Calculated properties

PBEsol on HSE06 geometries run on aluminium nitride, complex formed by substitutional germanium on the aluminum site and a nitrogen vacancy defect, charge -1, spin 1/2, about Cs symmetry, nucleus: Al with 3 N at 1.92 to 1.96 Å, 2.77 Å from the atom with the most spin, mean of 2 alike (remark: this charge is never the stable one) finished: ²⁷Al C_Q = 5.31 MHz, atomic spin population (Voronoi partitioning) = 0.171 electrons
PBEsol on HSE06 geometries run on alpha-aluminium oxide, complex formed by substitutional magnesium on the aluminum site and substitutional silicon on the aluminum site, charge +1, spin 1/2, about C1 symmetry, nucleus: Al with 6 O at 1.85 to 1.95 Å, 1.94 Å from the atom with the most spin finished: ²⁷Al C_Q = 2.95 MHz, atomic spin population (Voronoi partitioning) = -0.003 electrons